r2SCAN gives Na2LaBiTeS3 (Pm) a calculated density of 4.753 g/cm³, a nearest-neighbor distance averaged over all atoms of 2.878 Å, a lattice constant a of 7.346 Å, a b of 4.238 Å, a lattice constant c of 7.407 Å and a lattice parameter β (conventional cell) of 110.6 degrees.
r2SCAN gives ScV2N2 (Immm) a calculated density of 5.102 g/cm³, a nearest-neighbor distance averaged over all atoms of 2.014 Å, a lattice constant a of 3.011 Å, a b of 3.886 Å, a lattice constant c of 9.729 Å and a ⟨d⟩ from the V site to its 4 NNs of 1.995 Å.
r2SCAN gives ZrV4W (F-43m) a calculated density of 8.735 g/cm³, a nearest-neighbor distance averaged over all atoms of 2.666 Å, a lattice constant a of 7.141 Å and a ⟨d⟩ from the Zr site to its 16 NNs of 2.993 Å.
r2SCAN predicts that Cs5CuSbAs (R3m) has a calculated density of 4.578 g/cm³, a nearest-neighbor distance averaged over all atoms of 3.237 Å, a lattice constant a of 6.359 Å, a lattice constant c of 28.74 Å, a ⟨dNN⟩ for Sb of 2.528 Å and a ⟨dNN⟩ for As of 2.289 Å.
r2SCAN gives TaV (P4/mmm) (periodic 3/3 multilayer) a calculated density of 12.20 g/cm³, a nearest-neighbor distance averaged over all atoms of 2.703 Å, a lattice constant a of 3.162 Å, a lattice constant c of 9.470 Å, an average distance from Ta to its 8 nearest neighbors of 2.812 Å and an average distance from V to its 8 nearest neighbors of 2.667 Å.
r2SCAN predicts that Hg3SSeTe (Imm2) has a calculated density of 7.697 g/cm³, a nearest-neighbor distance averaged over all atoms of 2.665 Å, a lattice constant a of 4.425 Å, a b of 4.425 Å, a lattice constant c of 18.52 Å and a ⟨d⟩ from the Hg site to its 4 NNs of 2.700 Å.
r2SCAN predicts that YNi4Sn (Cmmm) has a calculated density of 8.166 g/cm³, a nearest-neighbor distance averaged over all atoms of 2.524 Å, a lattice constant a of 5.012 Å, a b of 8.810 Å, a lattice constant c of 4.075 Å and a ⟨d⟩ from the Sn site to its 8 NNs of 2.572 Å.
PBEsol gives AgBaAs (P-6m2) a calculated density of 6.604 g/cm³, a nearest-neighbor distance averaged over all atoms of 2.895 Å, a lattice constant a of 4.524 Å, a lattice constant c of 4.540 Å and a ⟨d⟩ from the Ag site to its 3 NNs of 2.612 Å.
r2SCAN gives BeCd2S2Se (Imm2) a calculated density of 4.673 g/cm³, a nearest-neighbor distance averaged over all atoms of 2.380 Å, a lattice constant a of 3.877 Å, a b of 3.936 Å, a lattice constant c of 17.56 Å and a ⟨d⟩ from the Be site to its 4 NNs of 2.252 Å.
r2SCAN predicts that PdPtTe2 (Pmmm) has a calculated density of 8.614 g/cm³, a nearest-neighbor distance averaged over all atoms of 2.609 Å, a lattice constant a of 3.964 Å, a b of 3.990 Å, a lattice constant c of 6.786 Å and a ⟨d⟩ from the Te site to its 4 NNs of 2.614 Å.
PBEsol gives WPtAl2 (P4/mmm) a calculated density of 12.42 g/cm³, a nearest-neighbor distance averaged over all atoms of 2.660 Å, a lattice constant a of 4.411 Å, a lattice constant c of 2.975 Å and a ⟨d⟩ from the W site to its 8 NNs of 2.660 Å.
r2SCAN gives Ca2CdTe2S (Immm) a calculated density of 4.677 g/cm³, a nearest-neighbor distance averaged over all atoms of 2.891 Å, a lattice constant a of 4.214 Å, a b of 6.290 Å, a lattice constant c of 12.86 Å and a ⟨d⟩ from the Cd site to its 6 NNs of 3.020 Å.